DFT results

Cs3TeO4F (space group P-43m) was studied in rMS-RPBEl, where its me* equals 0.96 m0. Mn2TiO6 (space group P-31m) was studied in HSE06 (remark: not the ground state), where its me* equals 0.81 m0. Al6PAs4Sb (space group P3m1) was studied in PBEsol (remark: doubtful), where its me* equals 0.40 m0. Within r2SCAN, Ca6Te2Se3 (space group C2/m) (remark: doubtful) is found to have a me* of 0.63 m0. Within LDA, Pb5ZnSe6 (space group C2/m) is found to have a me* of 0.21 m0. NaMg3ZnPAs2 (space group Pmm2) was studied in r2SCAN, where its me* equals 0.40 m0. ZnPb4SSe4 (space group R3m) was studied in PBEsol, where its me* equals 0.65 m0. Within rev-vdW-DF2, Na5H3F2 (space group C2/m) is found to have a me* of 0.68 m0. Ag3K2CsSb2 (space group R-3m) was studied in r2SCAN-L, where its me* equals 0.29 m0. Within r2SCAN+rVV10, ZnCdAl2Cl8 (space group P1) is found to have a me* of 0.74 m0. Within HSE06+D3(BJ), Ga2RaBr6 (space group R3) is found to have a me* of 1.18 m0. Within LDA, Cs3La3TeS5 (space group Cm) (remark: doubtful) is found to have a me* of 0.75 m0. Within TM, ordered Cd0.8Zn0.2S0.6Se0.4 (space group R3m) is found to have a me* of 0.12 m0. Cd6S5Te (space group P3m1) was studied in r2SCAN (remark: doubtful: the gap is so narrow that the bands may be inverted), where its me* equals 0.13 m0. Within LAK, Tl2LaAcSe2S2 (space group P2/m) (remark: doubtful) is found to have a me* of 1.22 m0. ordered In1.5Al0.5S3 (space group R3) was studied in MS-PBEl, where its me* equals 0.12 m0. Within HSE06, ordered In0.25Al0.75P0.5Sb0.5 (space group C2) is found to have a me* of 0.36 m0. Within r2SCAN, NbTa2Li3O9 (space group Cmmm) is found to have a me* of 0.45 m0. PbCa2SrTe2Se2 (space group P2/m) was studied in GLLB-SC (remark: doubtful), where its me* equals 0.35 m0. SrCaPbSnO6 (space group Pc) was studied in HSE06, where its me* equals 0.41 m0. Ca3SeC3 (space group P-6m2) was studied in r2SCAN, where its me* equals 1.20 m0. Al8P7As (space group F-43m) was studied in LDA, where its me* equals 0.31 m0. Within TASK, ordered Sc0.4Ga0.6N (space group Imm2) is found to have a me* of 0.79 m0. Within r2SCAN, AgLu4LaS8 (space group R3m) is found to have a me* of 0.54 m0.